First-principles data

With r2SCAN+rVV10, we obtain for BiPtSe [P2<sub>1</sub>3, cubic] a magnetic moment of 0.00 μB per atom.